Simulation summary

HSE06 on r2SCAN geometries run on underdense amorphous InGaZnO₄ of density 5.24 g/cm³, O atom (bonded to 1 In, 1 Ga and 1 Zn at 1.89 to 2.05 Å), pristine, quenched model 4 (remark: such values missed their lab check; a learned potential made the glass) finished: ¹⁷O C_Q = 5.00 MHz